First-principles data

DFT (PBEsol) run on YMnFeSi2 (I-4m2), (100) slab, 3.8 Å thick film finished: surface energy per unit area = 2.21 J/m²
DFT (PBEsol) run on Cu7Al3 (C2/m), (110) slab, 7.1 Å thick film (remark: doubtful: the cells may differ in a second way, such as a distortion that only some of them made, so their differences needn't come from the stated change) finished: surface energy per unit area = 1.78 J/m²
DFT (PBEsol) run on Rb2TcCl2Br4 (I4/mmm), (101) slab, 5.8 Å thick film finished: surface energy per unit area = 0.08 J/m²
PET-OMat-S (machine-learned potential) run on Ti2NiAl3 (P6_3/mmc), (10-10) slab, 13.2 Å thick film finished: surface energy per unit area = 1.62 J/m²
DFT (PBEsol) run on Sr2Rh (Fm-3m), (111) slab, 8.3 Å thick film finished: surface energy per unit area = 0.48 J/m²
DFT-LDA run on Pd4Cu5 (Immm), (010) slab, 8.0 Å thick film (remark: doubtful: it includes the strain energy of another functional's geometry) finished: surface energy per unit area = 2.27 J/m²
vdW-DF2 run on Pd2Cu2InSn (I4mm), (100) slab, 7.5 Å thick film (remark: doubtful: it includes the strain energy of another functional's geometry) finished: surface energy per unit area = 0.67 J/m²
DFT (r2SCAN) run on RaBe2P2 (I4/mmm), (100) slab, 11.3 Å thick film finished: surface energy per unit area = 0.77 J/m²